vdW-DF2 gives PtCu$_5$ (space group P2/m) a N(E) within ~0.2 eV of E$_F$ of 0.324 states/eV per atom, a shear modulus (VRH average) of 35.97 GPa, a Hill-averaged Young's modulus of 97.58 GPa, a VRH Poisson's ratio of 0.356, a longitudinal sound velocity v$_l$ (polycrystalline) of 3.992 km s⁻¹ and a transverse acoustic velocity v$_T$ in polycrystalline form of 1.886 km s⁻¹.

LDA predicts that Ta₃ReS₈ (space group P-6m2, No. 187) (remark: doubtful: it includes the strain energy of another functional's geometry) has an E$_f$ of -1.04 eV per atom.

MACE-MPA-0 (machine-learned potential) predicts that VNi$_4$Si$_5$ (space group P3m1) has a shear modulus (VRH average) of 51.10 GPa, a Hill-averaged Young's modulus of 138.2 GPa, an elastic stiffness coefficient c$_{11}$ of 223.8 GPa, an elastic stiffness coefficient c$_{12}$ of 154.1 GPa, an elastic stiffness coefficient c$_{13}$ of 101.3 GPa and an elastic stiffness coefficient c$_{33}$ of 241.6 GPa.

MACE-MPA-0 (machine-learned potential) gives Ti$_2$InN (space group R$\bar{3}$m) a cell volume per atom of 14.6 Å³ per atom.